First-principles data

| Compound | Symmetry | Theory | Cell volume per atom [A^3/atom] |
|---|---|---|---|
| Ba2CuAuO4 (barium copper gold oxide) | P4/mmm | MACE-MPA-0 (machine-learned potential) | 17.6 |